Computed values

gaseous Al(O2CH)3 (name: tris(formato)aluminium) was studied in G0W0@ωB97X-D3(BJ)//ωB97X-D3(BJ), where its E_B of occupied level 1 (numbered from the HOMO, degenerate levels grouped) equals 12.1 eV.
Within G0W0@ωB97X-D3(BJ)//ωB97X-D3(BJ), gaseous Zr(SiH3)(OMe)3 (name: trimethoxo(silyl)zirconium) (remark: not checked against measurements) is found to have an E_B of occupied level 1 (numbered from the HOMO, degenerate levels grouped) of 8.5 eV, an E_B of occupied level 2 (numbered from the HOMO, degenerate levels grouped) of 10.5 eV, an E_B of occupied level 3 (numbered from the HOMO, degenerate levels grouped) of 10.9 eV, an E_B of occupied level 4 (numbered from the HOMO, degenerate levels grouped) of 11.4 eV, an E_B of occupied level 5 (numbered from the HOMO, degenerate levels grouped) of 11.5 eV and an E_B of occupied level 6 (numbered from the HOMO, degenerate levels grouped) of 15.3 eV.
Within G0W0@ωB97X-D3(BJ)//ωB97X-D3(BJ), gaseous IrF(CO) (name: carbonylfluoroiridium) (remark: not checked against measurements) is found to have an E_B of occupied level 1 (numbered from the HOMO, degenerate levels grouped) of 10.1 eV, an E_B of occupied level 2 (numbered from the HOMO, degenerate levels grouped) of 10.2 eV, an E_B of occupied level 3 (numbered from the HOMO, degenerate levels grouped) of 10.7 eV, an E_B of occupied level 4 (numbered from the HOMO, degenerate levels grouped) of 10.9 eV, an E_B of occupied level 5 (numbered from the HOMO, degenerate levels grouped) of 11.4 eV and an E_B of occupied level 6 (numbered from the HOMO, degenerate levels grouped) of 12.1 eV.
Within G0W0@ωB97X-D3(BJ)//ωB97X-D3(BJ), gaseous Zn(NHtBu)2 (name: bis(tert-butylamido)zinc) is found to have an E_B of occupied level 1 (numbered from the HOMO, degenerate levels grouped) of 8.2 eV.